When a neutral In-on-Pt antisite in Sc4PtIn3 (P4/mmm) (32-atom cell, from the pure elements) is calculated with PBEsol, the energy of formation is 1.77 eV. We ran PBEsol on a neutral vacant In site (VIn) in Ba$_{3}$InSe$_{4}$Cl (I4/mcm) (36-atom supercell, referenced to the pure elements) and found that its energy of formation is 3.38 eV.